First-principles data

| Compound | Symmetry | System | Method | CO adsorption energy E_ads calculated within the random-phase approximation (RPA) [eV] |
|---|---|---|---|---|
| CuSe2 | Pnnm | (101) surface, sites: 1 | RPA, on RPBE's structures | -0.18 |